Calculated properties

Crystal & Space group & Method & Remark & Result \\
\hline
K2O6TeTi & Fm-3m & LDA+U & doubtful & direction-averaged hole mass mh (harmonic mean) 1.195 mₑ \\
K3RbTl4S4 & P3m1 & r2SCAN & - & direction-averaged hole mass mh (harmonic mean) 1.169 mₑ; Γ-point frequency of the computational cell's topmost phonon branch 224.6 cm⁻¹; energy of mixing ΔE_mix (reference states: RbTlS and KTlS, both in space group P3m1) 0.688 meV atom⁻¹ \\